Within DFT-r2SCAN, Si: the Si(001) surface with 4 Cl added and 2 Si removed, structure d079f7 is found to have a ΔE vs. initial structure of -1.06 eV.